Q: What does transition-state theory on rev-vdW-DF2//r2SCAN+rVV10 give for the reaction [C6H5S]* + Mo(CO)6 → [C6H5S]Mo(CO)5* + CO at a full inhibitor layer of benzenethiol (bound by PhSH + NH2* → C6H5S* + NH3; 3.4 per nm²), less one molecule per cell, on amorphous Si3N4 with 4.3 NH2 and 4.3 NH per 100 Å² of surface (1.16 nm² cell, gas at 10 Pa) (remark: not checked against measurements; from a constrained structure, not a true saddle; its edge-sharing tetrahedra may be unusually reactive; one patch of a glass that a learned potential made; the slab has a lower form; with estimated vibrations)?
A: The log10 of the rate constant from the adsorbed state in s⁻¹ at 250 °C is -10.5.

Q: What does scalar-relativistic r2SCAN give for a free pair of neutral argon and potassium atoms (lowest electronic state found, spin-unrestricted)?
A: The net unpaired electron count at an internuclear distance of 3.5 Å is 1.

Q: What does HSE06 on r2SCAN geometries give for an O atom (bonded to 2 In and 1 Zn at 1.95 to 2.07 Å) in amorphous InGaZnO4 cooled from the melt at 270 K/ps (defect-free, quenched sample 3) (remark: such values missed their lab check; a learned potential made the glass)?
A: The ¹⁷O quadrupole coupling constant (C_Q) is -5.22 MHz.

Task: estimate the r2SCAN molecular dynamics result for the recoil ejection of Cl from the surface of initially bare Ru(0001), then modified (added Cl: 11.9 per nm²) (kick along the outward normal to the Cl atom, which has 1 Cl-Ru bond to the surface and is outermost, 0.76 nm² cell at 0 K, one trajectory after a recoil of 2.976 eV).
Answer: force pulling the Cl atom back toward the surface at 14.65 fs 1.51 eV/Å, force pulling the Cl atom back toward the surface at 28.03 fs 1.27 eV/Å, force pulling the Cl atom back toward the surface at 47.21 fs 0.96 eV/Å, force pulling the Cl atom back toward the surface at 71.15 fs 0.52 eV/Å and force pulling the Cl atom back toward the surface at 97.94 fs 0.30 eV/Å

Q: What does r2SCAN+rVV10//rev-vdW-DF2 give for CHCCHCHC(a) → CCHCHC(a) + CH(a), θ-CuAl2(001), Al termination (remark: the same calculation in rev-vdW-DF2 missed its lab check; the surface itself rearranges)?
A: The E_a from the adsorbed reactant is 1.67 eV.

Task: estimate the optB88-vdW//r2SCAN+rVV10 result for trimethylamine adsorbed on Mo(110) (clean surface) (1.12 nm² cell) (remark: not checked against measurements).
Answer: ΔE_ads for the molecularly adsorbed state (negative = stable) -1.23 eV

Task: estimate the HSE06 result for H_i near the interfaces of HfO2 with a SiO2 interlayer on Si(001) (0.2 Å into the Si from interface 1, the upper (001) face of Si against SiO2, bonded to 2 Si at charge +1, bonded to 1 Si at charge -1) (remark: one site in one model; this method missed its lab check).
Answer: thermodynamic transition level ε(+1/0) relative to the Si valence band maximum 0.71 eV, depth of the (+1/0) transition level below the Si conduction band edge 0.41 eV, thermodynamic charge-state transition energy (+1/0) measured from the valence band top of amorphous SiO2 4.67 eV, E_c − E(+1/0), amorphous SiO2 2.81 eV, thermodynamic charge-state transition energy (+1/0) measured from the valence band top of amorphous HfO2 3.91 eV and E_c − E(+1/0), amorphous HfO2 1.65 eV

Task: estimate the r2SCAN-D4//ωB97X-D3(BJ) result for the entrance-channel complex of the gas-phase MoOCl4 + Si(OCH3)(OSiH3)3 → MoO(CH3O)Cl3 + SiCl(OSiH3)3 reaction (singlet; second reactant: a molecular model of a methoxy group; surface modeled: silica) (remark: not checked against measurements).
Answer: relative enthalpy at 298 K (vs. separated reactants) -52.3 kJ mol⁻¹

Q: What does r2SCAN-D4/SMD//B3LYP-D4 give for the aqueous cleavage of the Ga-O bond of [Ga(OH)3-OSi(OH)3]⁻ (a cluster model of a silicate of Ga) by acid hydrolysis with H3O⁺ (3 further explicit waters, etchant at 1 mol/L, hydrolysis) (remark: this method missed its lab check; includes the metal's uptake of water; the metal may hold too few waters; forms with a further bridge, which can be much lower, were left out)?
A: The relative Gibbs energy of the pre-reactive complex (25 °C, separated reactants as zero) is -31.1 kJ mol⁻¹, the Gibbs energy of activation Δ‡G from separated reactants (gallium–oxygen bond cleavage, T = 25 °C) is 2.1 kJ mol⁻¹ and the ΔG_PC relative to isolated reactants (T = 25 °C) is -14.8 kJ mol⁻¹.

Q: What does r2SCAN give for Cu solute at the Rh Σ5(210)[001] STGB (fcc) (1.24 solute atoms per nm²) (remark: this method missed its lab check)?
A: The most negative segregation energy among the sites, from the most stable site in bulk Rh (negative = attractive) is -0.21 eV.

Q: What does r2SCAN on PBEsol geometries give for disorder due to antisite defects in vanadium disilicide [P6222, hexagonal] (long-range order parameter 0.50, where 1 is ordered and 0 random) (remark: the lattice partly rebuilt itself on relaxing; a cell changed shape, which a film might not allow)?
A: The approximate V share of the projected DOS at the Fermi level is 86 % and the approximate Si share of the projected DOS at the Fermi level is 14 %.

Q: What does r2SCAN with HSE06 band edges give for the Mo_Si defect in 4H-carborundum (on the 2a site with 4 C neighbours at a mean 1.88 Å, with the pure elements as reservoirs) (remark: not checked against measurements)?
A: The E_form (E_F at midgap) is 3.82 eV and the favored charge state for the Fermi level at the gap center is 0.00 e.